DFT results

At the r²SCAN+U level, ordered Sr₂FeW₀.₂Mo₀.₈O₆ (P-1) shows a bulk modulus of 160 GPa.